Computed values

intermetallic LiCa$_{2}$Mg (Pm$\bar{3}$m) by DFT-r2SCAN => density 1.45 g/cm³, ΔE vs. competing phases 19 meV atom⁻¹, atomisation energy per atom 1.90 eV atom⁻¹, density of states at the Fermi energy 0.85 per eV per atom
calcium germanide (Ca$_{7}$Ge) (Fm$\bar{3}$m) by DFT-PBE => V/N 36.5 Å^3/atom